Calculations on the reaction CH3OH* → CH2OH* + H* on Ru(0001) precovered with 1.9 chd per nm² (1.59 nm² cell, chd: 1,3-cyclohexadiene) with rev-vdW-DF2 (remark: this method missed its lab check on clean surfaces' barriers; the clean surface's cell may differ in width) yield a TS energy shift, covered minus clean surface, gas-referenced of 0.26 eV.
Calculations on the reaction Rh(acac)(CO)2* + O* → Rh(CH3C(O)CHC(CH2)O)(CO)2* + OH* on Rh(211) precovered with 7.9 O per nm² (1.78 nm² cell, acac: acetylacetonate) with RPBE//rev-vdW-DF2 (remark: the barrier may be too high, as the path starts above the reactants' lowest state; the layer rearranges into a higher form than its reference, and a lower one may exist; it binds differently on the clean surface; the clean surface's cell may differ in width) yield a TS energy shift, covered minus clean surface, gas-referenced of 4.36 eV.